DFT results

Task: estimate the PBEsol result for monoclinic Rb2TeBrCl3I2 (Cm).
Answer: hole mass (harmonic mean over directions) 1.140 m_e, shear modulus (Hill average) 4.66 GPa, Young's modulus (Hill average) 12.11 GPa, highest zone-centre vibration of the computed cell 251.2 cm⁻¹, energy of mixing from Rb2TeBr4I2 and Rb2TeCl4I2 in the I4/m structure 1.366 meV/atom and Poisson's ratio (Hill average) 0.300

Q: What does r2SCAN+rVV10 give for a 2D sheet of rhombohedral Ge2O3 (R-3) (2-layer)?
A: The hole mass (harmonic mean over directions) is 1.485 m_e.

Q: What does PBEsol give for triclinic NbV2Ga3F18 (P-1) (remark: doubtful)?
A: The hole mass (harmonic mean over directions) is 0.749 m_e.

Task: estimate the vdW-DF2 result for Sb2Ga2O4SeS (I4mm).
Answer: hole mass (harmonic mean over directions) 0.651 m_e

Task: estimate the rVV10 result for monoclinic PtSn2Nb2S10 (Cm) (remark: doubtful: the gap is so narrow that the bands may be inverted).
Answer: hole mass (harmonic mean over directions) 0.712 m_e

Task: estimate the PBEsol result for GaAlB2P4 (Cm).
Answer: hole mass (harmonic mean over directions) 0.292 m_e, shear modulus (Hill average) 79.95 GPa, Young's modulus (Hill average) 195.1 GPa, Poisson's ratio (Hill average) 0.220 and Vickers hardness (empirical estimate) 12.07 GPa

Q: What does r2SCAN give for Na2Li3SbO5 (Cm) (remark: doubtful)?
A: The hole mass (harmonic mean over directions) is 3.399 m_e.

Q: What does WC give for monoclinic In2Ti2O7 (C2/m) (remark: doubtful)?
A: The hole mass (harmonic mean over directions) is 1.387 m_e.

Task: estimate the PBEsol result for tetragonal ScGeTaO6 (P4_2nm).
Answer: hole mass (harmonic mean over directions) 1.908 m_e, shear modulus (Hill average) 107.1 GPa, Young's modulus (Hill average) 275.4 GPa, elastic constant C11 279.9 GPa and elastic constant C12 180.1 GPa

Q: What does r2SCAN give for orthorhombic Ca8BiSbTe4Br2 (C222)?
A: The hole mass (harmonic mean over directions) is 0.351 m_e, the median energy of the optical transitions is 4.702 eV and the energy of mixing from Ca4BiTe2Br and Ca4SbTe2Br in the Cccm structure is 0.032 meV/atom.

Task: estimate the PBEsol result for Ba2UMnS5O (I4mm) (remark: doubtful: the gap is so narrow that the bands may be inverted).
Answer: hole mass (harmonic mean over directions) 1.911 m_e

Task: estimate the r2SCAN+rVV10 result for rhombohedral Ba3Ca3As4P2 (R32).
Answer: hole mass (harmonic mean over directions) 0.699 m_e

Task: estimate the HSE06 result for orthorhombic KTlHgSnTe4 (I222).
Answer: hole mass (harmonic mean over directions) 0.773 m_e and energy of mixing from Tl2HgSnTe4 and K2HgSnTe4 in the I-42m structure -3.234 meV/atom

Q: What does PBEsol give for Sr4SeTe3 (Cmmm)?
A: The hole mass (harmonic mean over directions) is 0.363 m_e, the shear modulus (Hill average) is 23.28 GPa, the Young's modulus (Hill average) is 57.89 GPa, the Poisson's ratio (Hill average) is 0.243, the longitudinal speed of sound in a polycrystal is 3.752 km/s and the transverse speed of sound in a polycrystal is 2.186 km/s.

Task: estimate the r2SCAN+rVV10 result for monoclinic TiSn4S5Se5 (Cm).
Answer: hole mass (harmonic mean over directions) 0.471 m_e

Q: What does r2SCAN+rVV10 give for monoclinic Sb6S4Se2Te3 (Cm) (remark: doubtful)?
A: The hole mass (harmonic mean over directions) is 0.336 m_e.